According to r2SCAN+rVV10, SrSe4Br6 (P-1, No. 2) has an electrons per atom (filled shells, Se 4p) of 3.7, an electrons per atom (filled shells, Br 4p) of 5.4 and a band centre from the valence band top (filled shells, Br 4p) of -1.51 eV.
At the r2SCAN+rVV10 level, C4H4N2O10V4Zn (Cmcm, No. 63) shows an electrons per atom (filled shells, Zn 3d) of 9.9, a band centre from the valence band top (filled shells, Zn 3d) of -6.21 eV, an electrons per atom (filled shells, V 3d) of 3.0, a band centre from the valence band top (filled shells, V 3d) of -4.82 eV, an electrons per atom (filled shells, C 2p) of 2.4 and a band centre from the valence band top (filled shells, C 2p) of -6.87 eV.
At the DFT-r2SCAN level, Cs3AuPb4 (Pmmn, No. 59) shows an electrons per atom (filled shells, Cs 5p) of 6.0, a band centre from the valence band top (filled shells, Cs 5p) of -9.85 eV, an electrons per atom (filled shells, Au 5d) of 9.7, a band centre from the valence band top (filled shells, Au 5d) of -3.78 eV, an electrons per atom (filled shells, Pb 6s) of 1.7 and a band centre from the valence band top (filled shells, Pb 6s) of -7.81 eV.
According to DFT-r2SCAN, TiPd5Sb (P4/mmm, No. 123) has an electrons per atom (filled shells, Sb 5p) of 3.4 and a band centre from the Fermi level (filled shells, Sb 5p) of -4.23 eV.
According to DFT-r2SCAN, Sr2IrCuGa4 (Amm2, No. 38) has an electrons per atom (filled shells, Ga 4p) of 2.4 and a band centre from the Fermi level (filled shells, Ga 4p) of -2.84 eV.
According to DFT-r2SCAN, Sr2Zn3In4Sn (P-4m2, No. 115) has an electrons per atom (filled shells, Sn 5s) of 1.4, a band centre from the Fermi level (filled shells, Sn 5s) of -7.71 eV, an electrons per atom (filled shells, Sn 5p) of 2.9 and a band centre from the Fermi level (filled shells, Sn 5p) of -3.38 eV.
According to DFT-r2SCAN, LaPdCuAu (R3m) has an electrons per atom (filled shells, La 5d) of 2.1, a band centre from the Fermi level (filled shells, La 5d) of -2.63 eV, an electrons per atom (filled shells, La 4f) of 0.2, a band centre from the Fermi level (filled shells, La 4f) of -2.45 eV, an electrons per atom (filled shells, Pd 4d) of 9.4 and a band centre from the Fermi level (filled shells, Pd 4d) of -2.99 eV.
According to r2SCAN+rVV10, KInSnCl6 (P312, No. 149) has an electrons per atom (filled shells, K 3p) of 6.0, a band centre from the valence band top (filled shells, K 3p) of -12.32 eV, an electrons per atom (filled shells, In 5s) of 0.8, a band centre from the valence band top (filled shells, In 5s) of -7.09 eV, an electrons per atom (filled shells, In 5p) of 1.4 and an electrons per atom (filled shells, Sn 5s) of 2.0.
According to r2SCAN+U, RbBaMoF6 (P-31c, No. 163) has an electrons per atom (filled shells, Rb 4p) of 6.0, a band centre from the valence band top (filled shells, Rb 4p) of -9.46 eV, an electrons per atom (filled shells, Ba 5p) of 5.9, a band centre from the valence band top (filled shells, Ba 5p) of -11.64 eV, an electrons per atom (filled shells, Mo 4d) of 3.9 and a band centre from the valence band top (filled shells, Mo 4d) of -2.39 eV.
At the DFT-r2SCAN level, La2YAu (P4mm, No. 99) shows an electrons per atom (filled shells, Au 5d) of 9.6 and a band centre from the Fermi level (filled shells, Au 5d) of -4.86 eV.
According to DFT-r2SCAN, GdOsB4 (Pbam, No. 55) has an electrons per atom (filled shells, Gd 5d) of 2.1, a band centre from the Fermi level (filled shells, Gd 5d) of -4.52 eV, an electrons per atom (filled shells, Gd 4f) of 7.1, a band centre from the Fermi level (filled shells, Gd 4f) of -4.61 eV, an electrons per atom (filled shells, Os 5d) of 6.7 and a band centre from the Fermi level (filled shells, Os 5d) of -3.66 eV.
According to DFT-r2SCAN, Ta4RhIr3 (Pmmm, No. 47) has an electrons per atom (filled shells, Ta 5d) of 3.9, a band centre from the Fermi level (filled shells, Ta 5d) of -2.88 eV, an electrons per atom (filled shells, Rh 4d) of 8.2, a band centre from the Fermi level (filled shells, Rh 4d) of -3.12 eV, an electrons per atom (filled shells, Ir 5d) of 7.9 and a band centre from the Fermi level (filled shells, Ir 5d) of -3.43 eV.
According to r2SCAN+rVV10, C8H4O8Pb2 (P-1, No. 2) has an electrons per atom (filled shells, C 2p) of 2.2, a band centre from the valence band top (filled shells, C 2p) of -5.29 eV, an electrons per atom (filled shells, O 2p) of 4.7 and a band centre from the valence band top (filled shells, O 2p) of -3.29 eV.
According to DFT-r2SCAN, La2RhPtGe4 (Amm2, No. 38) has an electrons per atom (filled shells, Pt 5d) of 8.9, a band centre from the Fermi level (filled shells, Pt 5d) of -4.05 eV, an electrons per atom (filled shells, Ge 4s) of 1.4, a band centre from the Fermi level (filled shells, Ge 4s) of -8.85 eV, an electrons per atom (filled shells, Ge 4p) of 2.7 and a band centre from the Fermi level (filled shells, Ge 4p) of -3.14 eV.
At the DFT-r2SCAN level, K7(P6O18)(NO3)·H2O (P1, No. 1) shows an electrons per atom (filled shells, K 3p) of 6.0, a band centre from the valence band top (filled shells, K 3p) of -10.93 eV, an electrons per atom (filled shells, P 3p) of 1.2, a band centre from the valence band top (filled shells, P 3p) of -5.47 eV, an electrons per atom (filled shells, N 2p) of 1.8 and a band centre from the valence band top (filled shells, N 2p) of -7.59 eV.
According to DFT-r2SCAN, Ca3IrCu2 (Pnma, No. 62) has an electrons per atom (filled shells, Ir 5d) of 8.7, a band centre from the Fermi level (filled shells, Ir 5d) of -2.28 eV, an electrons per atom (filled shells, Cu 3d) of 9.8 and a band centre from the Fermi level (filled shells, Cu 3d) of -2.90 eV.
According to DFT-r2SCAN, CaMgPt2Al (I-4m2, No. 119) has an electrons per atom (filled shells, Pt 5d) of 9.3, a band centre from the Fermi level (filled shells, Pt 5d) of -3.49 eV, an electrons per atom (filled shells, Al 3p) of 2.5 and a band centre from the Fermi level (filled shells, Al 3p) of -3.50 eV.
According to DFT-r2SCAN, Ti2Pt3Cu3 (R32, No. 155) has an electrons per atom (filled shells, Ti 3d) of 2.9, a band centre from the Fermi level (filled shells, Ti 3d) of -2.49 eV, an electrons per atom (filled shells, Pt 5d) of 9.0, a band centre from the Fermi level (filled shells, Pt 5d) of -3.91 eV, an electrons per atom (filled shells, Cu 3d) of 9.7 and a band centre from the Fermi level (filled shells, Cu 3d) of -2.96 eV.
At the DFT-r2SCAN level, CaLaNi2Ga4 (Amm2, No. 38) shows an electrons per atom (filled shells, Ga 4s) of 1.2, a band centre from the Fermi level (filled shells, Ga 4s) of -6.42 eV, an electrons per atom (filled shells, Ga 4p) of 2.3 and a band centre from the Fermi level (filled shells, Ga 4p) of -2.79 eV.
At the r2SCAN+rVV10 level, C17H15N7O (P-1, No. 2) shows an electrons per atom (filled shells, N 2p) of 3.4 and a band centre from the valence band top (filled shells, N 2p) of -4.13 eV.
According to DFT-r2SCAN, aluminium selenate (Al2(SeO4)3) (Pbcn, No. 60) has an electrons per atom (filled shells, Al 3p) of 0.7, a band centre from the valence band top (filled shells, Al 3p) of -5.78 eV, an electrons per atom (filled shells, Se 4p) of 1.4, a band centre from the valence band top (filled shells, Se 4p) of -5.82 eV, an electrons per atom (filled shells, O 2p) of 4.9 and a band centre from the valence band top (filled shells, O 2p) of -2.47 eV.
According to DFT-r2SCAN, EuOsRhB2 (F222, No. 22) has an electrons per atom (filled shells, Eu 5d) of 1.6, a band centre from the Fermi level (filled shells, Eu 5d) of -3.32 eV, an electrons per atom (filled shells, Eu 4f) of 6.7, a band centre from the Fermi level (filled shells, Eu 4f) of -0.35 eV, an electrons per atom (filled shells, Os 5d) of 6.9 and a band centre from the Fermi level (filled shells, Os 5d) of -3.02 eV.
At the r2SCAN+U level, NaMnAlF6 (P-31c, No. 163) shows an electrons per atom (filled shells, Mn 3d) of 5.1, a band centre from the valence band top (filled shells, Mn 3d) of -1.26 eV, an electrons per atom (filled shells, Al 3p) of 0.5, a band centre from the valence band top (filled shells, Al 3p) of -5.09 eV, an electrons per atom (filled shells, F 2p) of 5.7 and a band centre from the valence band top (filled shells, F 2p) of -3.76 eV.
At the DFT-r2SCAN level, BaNi4In6 (I-42m, No. 121) shows an electrons per atom (filled shells, Ba 5p) of 5.9, a band centre from the Fermi level (filled shells, Ba 5p) of -13.36 eV, an electrons per atom (filled shells, Ni 3d) of 8.9, a band centre from the Fermi level (filled shells, Ni 3d) of -1.63 eV, an electrons per atom (filled shells, In 5s) of 1.3 and a band centre from the Fermi level (filled shells, In 5s) of -5.30 eV.